Computed values

compound	symmetry	system	theory	remark	result
an extra Al atom in amorphous TaB2	-	relaxed from the largest voids, mean over sites	PBEsol on r²SCAN geometries	not checked against measurements; a learned potential made the glass; the glass settled further at some sites	solution energy relative to bulk Al 0.24 eV
non-crystalline Zr<sub>2</sub>Al<sub>2</sub>O<sub>7</sub>	-	one He atom, at one cell's lowest site, centred 2.18 Å from the nearest atom of the undisturbed glass, closest contact He to O 2.32 Å	r²SCAN+rVV10	not checked against measurements; a learned potential made the glass	ΔE<sub>sol</sub> (free gas → dissolved state, negative if exothermic) 0.48 eV; E<sub>sol</sub>(with ZPE) − E<sub>sol</sub>(without ZPE) 0.07 eV
NiSi	Pnma	Au<sub>Ni</sub>, rich limits set by the pure elements or spontaneous vacancies, ignoring other compounds	r2SCAN	not checked against measurements	solution energy of Au under Ni-rich conditions, relative to bulk Au 1.85 eV; solution energy of Au under Si-rich conditions, relative to bulk Au 0.91 eV
Ni<sub>3</sub>Al	Pm-3m	F trapped at a vacancy of Al, F next to 1 Al and 2 Ni, one Ni atom moved from its own site to a site of Al, including the vacancy's formation, F taken from F2 gas, removed Al referred to the pure element	RPBE on rescaled r²SCAN geometries	not checked against measurements; run without spin, though r2SCAN would give the crystal moments	heat of solution without zero-point correction 2.15 eV; heat of solution with the ZPE correction calculated in r2SCAN 2.16 eV